Simulation summary

Formula & Space group & System & Functional & Remark & Result \\
\hline
rhombohedral sodium hexafluoroarsenate & - & - & r²SCAN & - & vibrational contribution to the free energy at 50 K 60 meV atom⁻¹; vibrational contribution to the free energy at 100 K 57 meV atom⁻¹; vibrational contribution to the free energy at 200 K 43 meV atom⁻¹; vibrational contribution to the free energy at 298 K 21 meV atom⁻¹; vibrational contribution to the free energy at 600 K -82 meV atom⁻¹; vibrational contribution to the free energy at 1000 K -275 meV atom⁻¹ \\
MgV4O10 & P-1 & - & r2SCAN+U and HSE06 & - & static ε_r 17 \\
Ag₂HgSiTeS₃ & Cm & - & r²SCAN & - & refractive index n for polarisation along θ = 4° from z, φ = 180° from x 2.734; refractive index for light polarized along the b axis 2.737; refractive index n for polarisation along θ = 86° from z, φ = 0° from x 2.918 \\
BiSc₃(BO₃)₄ & R32 & - & HSE06 & - & ion-clamped dielectric constant 3.61; refr. index 1.90; linear birefringence 0.087; below-bandgap Fresnel reflectance 0.096; high-frequency polarizability α_∞ 24.4 Å³ per formula unit \\
Ca₂CrTaO₆ & P2₁/c & - & r2SCAN+U & - & √⟨u_a²⟩ of Ca at 298 K 0.079 angstrom; rms displacement of Ca along the b axis at 298 K 0.079 angstrom; rms displacement of Ca along c at 298 K 0.081 angstrom; √⟨u_a²⟩ of Cr at 298 K 0.053 angstrom; rms displacement of Cr along the b axis at 298 K 0.052 angstrom; rms displacement of Cr along c at 298 K 0.052 angstrom \\
K₃ScSb₂O₆ & P3̄m1 & - & r²SCAN & without LO-TO splitting & highest optical phonon frequency at Γ 803 cm^-1 \\
YSbS₃ & P2₁/m & - & HSE06+SOC & - & undoped Seebeck coefficient at 900 K in the density-of-states scattering model 233 μV/K \\
SrCa₂N₂ & P3̄m1 & - & r²SCAN & - & frequency of the strongest IR mode 366 cm^-1; IR intensity of the most intense mode 2838 km/mol; total integrated IR intensity 4653 km/mol; maximum polar-mode LO frequency ω_LO 535 cm^-1 \\
Sr₆Si₂NF & Fm3̄m & - & r2SCAN+SOC & The undoped crystal's own electrons and holes change the coefficient by 10 μV/K or more up to 10¹⁹ per cm³ at 600 K and up to 10¹⁹ at 900 K, and the second set's often at heavier doping and lower temperature too. Those values hang on the gap, and on giving electrons and holes the same relaxation time. r2SCAN usually makes a gap too narrow. HSE06 gives these bands a gap of 0.38 eV & intrinsic electron or hole concentration at 300 K 8.6e+16 cm⁻³; intrinsic electron or hole concentration at 600 K 2.1e+18 cm⁻³; intrinsic electron or hole concentration at 900 K 9.2e+18 cm⁻³ \\
Zn₂MnSbO₆ & P1 & - & r2SCAN+U & - & vibrational contribution to the free energy at 50 K 66 meV atom⁻¹; vibrational contribution to the free energy at 100 K 64 meV atom⁻¹; vibrational contribution to the free energy at 200 K 56 meV atom⁻¹; vibrational contribution to the free energy at 298 K 40 meV atom⁻¹; vibrational contribution to the free energy at 600 K -46 meV atom⁻¹; vibrational contribution to the free energy at 1000 K -215 meV atom⁻¹ \\
TlCuAsO₄ & C2/c & - & r2SCAN and HSE06 & - & maximum polar-mode LO frequency ω_LO 900 cm^-1 \\
Ca2Zn2As3 & C2/m & at 300 K & r²SCAN & - & median speed of the phonons responsible for heat conduction along the easiest heat-flow direction 1.7 km s⁻¹; median phonon scattering time for heat-carrying modes in the direction of best heat conduction 6.0 ps \\
ordered In₀.₈₇₅Al₀.₁₂₅P & F4̄3m & holes & r2SCAN+SOC & - & S (300 K, doping 1e+18 cm⁻³) 535 μV/K; S (300 K, doping 1e+19 cm⁻³) 340 μV/K; S (300 K, doping 1e+20 cm⁻³) 167 μV/K; S (300 K, doping 1e+21 cm⁻³) 51 μV/K \\
Mg₃CoCl₈ & R3̄m & T/K = 600 & r2SCAN+U+rVV10 & - & cubic-to-harmonic force ratio in percent at classical thermal displacements 29; four-phonon percentage of the total scattering rate of heat-carrying phonons 12; percentage of lattice thermal conductivity from wave-like tunnelling 16 \\
Ga₄SiO₈ & C2/m & - & r²SCAN & - & Frohlich parameter (hole) 6.4; Frohlich parameter (electron) 1.4 \\
Cu₂HfTeSeS & C2/m & T/K = 300 & r²SCAN & - & κ_lat 2.7 W/m·K; lattice thermal conductivity κ_pure of isotopically pure material 2.7 W/m·K; phonon thermal conductivity κ_ph in grains of size 100 nm 1.6 W/m·K; phonon thermal diffusivity D_ph 1.6 mm²/s; volumetric specific heat at constant volume 1.74 MJ/(m³ K); heat-capacity-weighted mean anharmonic linewidth relative to frequency (%) 3.6 \\